First-principles data

| formula | symmetry | system | method | remark | result |
|---|---|---|---|---|---|
| SrNiO$_{3}$ (strontium nickel oxide) | No. 186 | - | r2SCAN+U | - | strongest infrared line 498 cm-1; strongest infrared line's intensity 1495 km/mol; total infrared intensity 2673 km/mol; highest polar longitudinal frequency 686 cm-1 |
| LaIn2Ge | P4mm | - | DFT (r2SCAN) | - | plasma energy (a) 4.2 eV; plasma energy (c) 2.3 eV |
| TiCoTeO$_{6}$ | No. 163 | - | r2SCAN+U | - | mean phonon frequency (Co) 168 cm-1; mean phonon frequency (Ti) 308 cm-1; mean phonon frequency (Te) 247 cm-1; mean phonon frequency (O) 471 cm-1 |
| Ba2SiSe4 | P21/m | - | r2SCAN+rVV10 | - | highest phonon frequency 451 cm-1; highest longitudinal phonon frequency at gamma 450 cm-1; mean phonon frequency 149 cm-1; Debye temperature of the mean phonon frequency 287 K; widest phonon gap 173 cm-1; zero point energy 27.8 meV/atom |
| Ca$_{4}$Bi$_{6}$O$_{13}$ (calcium bismuth oxide) | No. 38 | n-type conduction | r2SCAN + SOC | - | Seebeck coefficient at 900 K (doping 1e+18 per cm³) -641 μV/K; Seebeck coefficient at 900 K (doping 1e+19 per cm³) -442 μV/K; Seebeck coefficient at 900 K (doping 1e+20 per cm³) -244 μV/K; Seebeck coefficient at 900 K (doping 1e+21 per cm³) -58 μV/K |
| Fe$_{3}$O$_{4}$ (iron oxide) | No. 63 | - | r2SCAN+U | - | percent change of axes for 1 percent of volume (a) 0.28; percent change of axes for 1 percent of volume (b) 0.31; percent change of axes for 1 percent of volume (c) 0.41 |
| TlSn2Br5 | I4/mcm | electrons | r2SCAN + SOC | - | highest power factor over relaxation time (with a coefficient of at least 100 microvolt per K, 600 K) 15 ×10¹⁰ W/(m K² s) |
| Sr$_{3}$CoN$_{3}$ (strontium cobalt nitride) | No. 176 | at 600 K | DFT (r2SCAN) | - | cubic forces at classical thermal displacements percent of harmonic 27; four phonon percent of heat carrying phonons scattering 9; tunnelling percent of conductivity 8 |
| Bi$_{2}$Se$_{3}$ (bismuth selenide) | No. 11 | - | r2SCAN and r2SCAN+rVV10 | - | highest polar longitudinal frequency 187 cm-1 |
| GaHgSbTe | No. 160 | n-type conduction | r2SCAN + SOC | The undoped crystal's own electrons and holes change the coefficient by 10 μV/K or more up to 10¹⁸ per cm³ at 300 K, up to 10¹⁹ at 600 K and up to 10¹⁹ at 900 K, and the second set's often at heavier doping and lower temperature too. Those values hang on the gap, and on giving electrons and holes the same relaxation time. r2SCAN can close a real gap. HSE06 gives these bands a gap of 0.01 eV | Seebeck coefficient at 900 K (doping 1e+18 per cm³) -107 μV/K; Seebeck coefficient at 900 K (doping 1e+19 per cm³) -153 μV/K; Seebeck coefficient at 900 K (doping 1e+20 per cm³) -150 μV/K |
| cubic pyrochlore Sc$_{2}$Ge$_{2}$O$_{7}$ | - | holes | r2SCAN + SOC | - | Seebeck coefficient at 600 K (doping 1e+18 per cm³) 831 μV/K; Seebeck coefficient at 600 K (doping 1e+19 per cm³) 632 μV/K; Seebeck coefficient at 600 K (doping 1e+20 per cm³) 434 μV/K; Seebeck coefficient at 600 K (doping 1e+21 per cm³) 236 μV/K |
| Cd$_{2}$ZnTe$_{3}$ (cadmium zinc telluride) | No. 9 | n-type conduction | HSE06 + SOC | - | Seebeck coefficient at 600 K (doping 1e+18 per cm³) -299 μV/K; Seebeck coefficient at 600 K (doping 1e+19 per cm³) -128 μV/K |
| Mg$_{2}$ZnF$_{6}$ (magnesium zinc fluoride) | No. 164 | - | DFT (r2SCAN) | - | highest phonon frequency 593 cm-1; highest longitudinal phonon frequency at gamma 593 cm-1; mean phonon frequency 305 cm-1; Debye temperature of the mean phonon frequency 585 K; widest phonon gap 0 cm-1; zero point energy 56.7 meV/atom |
| delafossite CuInO2 | R-3m | - | r2SCAN + SOC | The undoped crystal's own electrons and holes change the coefficient by 10 μV/K or more up to 10¹⁹ per cm³ at 600 K and up to 10²⁰ at 900 K, and the second set's often at heavier doping and lower temperature too. Those values, of which some even have their sign reversed, hang on the gap, and on giving electrons and holes the same relaxation time. r2SCAN usually makes a gap too narrow. HSE06 gives these bands a gap of 1.68 eV | undoped Seebeck coefficient with scattering by density of states (600 K) -526 μV/K; undoped Seebeck coefficient with scattering by density of states (900 K) -351 μV/K |
| Mg2ZnIrO6 | R3, no. 146 | - | DFT (r2SCAN) | - | spontaneous polarisation 82.8 μC/cm²; switching barrier upper bound 92.2 meV/atom; polar well depth upper bound 56.8 meV/atom; ideal switching field upper bound 84.4 MV/cm; non-polar reference's energy above the crystal 56.8 meV/atom |
| KPb$_{2}$I$_{5}$ (potassium lead iodide) | No. 140 | - | r2SCAN+rVV10 | without LO-TO splitting | highest zone-center phonon frequency 114 cm-1 |
| GaLaTeO$_{6}$ | No. 163 | - | DFT (r2SCAN) | - | rms displacement along one axis at 0 K (La) 0.035 Å; rms displacement along one axis at 0 K (Ga) 0.037 Å; rms displacement along one axis at 0 K (Te) 0.029 Å; rms displacement along one axis at 0 K (O) 0.056 Å |
| SrIrGe$_{3}$ (strontium iridium germanide) | No. 107 | - | DFT (r2SCAN) | - | rms displacement at 298 K (Sr, c) 0.088 Å; rms displacement at 298 K (Sr, perpendicular to c) 0.092 Å; rms displacement at 298 K (Ir, c) 0.070 Å; rms displacement at 298 K (Ir, perpendicular to c) 0.071 Å; rms displacement at 298 K (Ge, c) 0.083 Å; rms displacement at 298 K (Ge, perpendicular to c) 0.092 Å |
| ZnCa$_{2}$SbN | No. 123 | - | r2SCAN + SOC | The undoped crystal's own electrons and holes change the coefficient by 10 μV/K or more up to 10²¹ per cm³ at 300 K, up to 10²¹ at 600 K and up to 10²¹ at 900 K, and the second set's often at heavier doping and lower temperature too. Those values hang on the overlap, and on giving electrons and holes the same relaxation time. r2SCAN can close a real gap. HSE06 gives these bands no gap | undoped Seebeck coefficient (300 K) 15 μV/K; undoped Seebeck coefficient (600 K) 24 μV/K; undoped Seebeck coefficient (900 K) 23 μV/K |
| D019 Co$_{3}$Mo | - | at 300 K | DFT (r2SCAN) | metallic, and in good metals electrons carry most of the heat; the lattice part leaves out scattering by electrons, so may be too high | lattice thermal conductivity (a) 23 W/(m K); lattice thermal conductivity (b) 23 W/(m K); lattice thermal conductivity (c) 34 W/(m K) |
| CaMoN$_{3}$ (calcium molybdenum nitride) | No. 12 | holes | r2SCAN + SOC | The undoped crystal's own electrons and holes change the coefficient by 10 μV/K or more up to 10¹⁹ per cm³ at 900 K, and the second set's often at heavier doping and lower temperature too. Those values hang on the gap, and on giving electrons and holes the same relaxation time. r2SCAN usually makes a gap too narrow. HSE06 gives these bands a gap of 1.73 eV | highest power factor over relaxation time (300 K) 34 ×10¹⁰ W/(m K² s); highest power factor over relaxation time (600 K) 39 ×10¹⁰ W/(m K² s); highest power factor over relaxation time (900 K) 39 ×10¹⁰ W/(m K² s) |
| CuBe$_{2}$GaSe$_{4}$ (copper beryllium gallium selenide) | No. 121 | n-type conduction | r2SCAN + SOC | - | Seebeck coefficient at 900 K (doping 1e+18 per cm³) -645 μV/K; Seebeck coefficient at 900 K (doping 1e+19 per cm³) -448 μV/K; Seebeck coefficient at 900 K (doping 1e+20 per cm³) -261 μV/K; Seebeck coefficient at 900 K (doping 1e+21 per cm³) -117 μV/K |
| G-phase Al$_{16}$Co$_{7}$Zr$_{6}$ | - | - | DFT (r2SCAN) | - | mean linear thermal expansion at 300 K 8.5 ppm/K; mean linear thermal expansion from 300 to 1000 K 9.2 ppm/K; fully quasi harmonic thermal expansion at 300 K 8.7 ppm/K; electrons part of thermal expansion -0.1 ppm/K; mean Gruneisen parameter at 300 K 1.38; thermal pressure at 300 K 3.4 MPa/K |
| calcite-type CdCO$_{3}$ | - | at 300 K | DFT (r2SCAN) | - | lattice thermal conductivity (a) 4.4 W/(m K); lattice thermal conductivity (b) 4.4 W/(m K); lattice thermal conductivity (c) 4.1 W/(m K) |
| LiInMo2O8 | C2/c | - | DFT (r2SCAN) | - | rms displacement at 298 K (Li, a) 0.130 Å; rms displacement at 298 K (Li, b) 0.153 Å; rms displacement at 298 K (Li, c) 0.122 Å; rms displacement at 298 K (In, a) 0.067 Å; rms displacement at 298 K (In, b) 0.073 Å; rms displacement at 298 K (In, c) 0.072 Å |
| MgMnTi$_{2}$O$_{6}$ (magnesium manganese titanium oxide) | No. 146 | - | r2SCAN+U and HSE06 | - | largest shear thickness coupling k2 0.1 %; largest clamped film e31f 0.17 C/m²; largest harvesting figure 0.14 GPa |
| SnBa$_{3}$TeS$_{4}$ | No. 63 | - | hybrid DFT (HSE06) | - | electronic permittivity 5.07; refractive index 2.25; birefringence 0.020; reflectance below the gap 0.148; electronic polarisability 38.5 Å³ per formula unit |
| Ba-Ca-Bi compound Ba$_{2}$CaBi$_{2}$ | No. 36 | - | r2SCAN+rVV10 | - | mean on site force constant (Ba) 46 N/m; mean on site force constant (Ca) 68 N/m; mean on site force constant (Bi) 61 N/m |
| In$_{2}$AlN$_{3}$ (indium aluminum nitride) | No. 36 | at 300 K | DFT (r2SCAN) | - | lattice thermal conductivity within one 100 nm grain (a) 11 W/(m K); lattice thermal conductivity within one 100 nm grain (b) 14 W/(m K); lattice thermal conductivity within one 100 nm grain (c) 17 W/(m K) |
| Ni-Cu compound Ni$_{3}$Cu | No. 123 | - | DFT (r2SCAN) | - | percent change of axes for 1 percent of volume (a) 0.32; percent change of axes for 1 percent of volume (c) 0.35 |
| BaNbO$_{3}$ (barium niobium oxide) | No. 194 | n-type conduction | HSE06 + SOC | - | Seebeck coefficient at 900 K (doping 1e+18 per cm³) -114 μV/K; Seebeck coefficient at 900 K (doping 1e+19 per cm³) -480 μV/K; Seebeck coefficient at 900 K (doping 1e+20 per cm³) -314 μV/K; Seebeck coefficient at 900 K (doping 1e+21 per cm³) -140 μV/K |
| AlSiTe | No. 166 | at 600 K | r2SCAN+rVV10 | - | median speed (heat carriers along the worst direction) 0.88 km/s; median lifetime (heat carriers along the worst direction) 40 ps |